DFT results

crystal & symmetry & theory & N 2p orbital occupancy per atom & N 2p-band center vs. VBM (occupied states) [eV] \\
\hline
C$_3$H$_9$N$_9$O & #4 & r2SCAN+rVV10 & 3.7 & -5.00 \\